gaseous TaEt3 by PBE0-D3(BJ) (remark: a ground state's spin is unsure) -> Ta-C bond length (central atom to ligand) 2.049 Å, IAO partial charge of the central Ta atom 0.77 e, central-atom Ta charge from Bader charge analysis 1.48 e
gaseous Ta(iPr)Cl4⁻, doublet, anion of: tetrachloro(isopropyl)tantalum by ωB97X-D3(BJ) -> Ta–C distance (center to ligand) 2.155 Å, shortest central atom–ligand distance d(Ta–Cl) 2.346 Å, longest Ta(center)–Cl(ligand) distance 2.423 Å, θ$_{min}$(C–Ta–Cl) 89 °, largest carbon–tantalum–chlorine bond angle 119 °, minimum bond angle θ(Cl–Ta–Cl) 89 °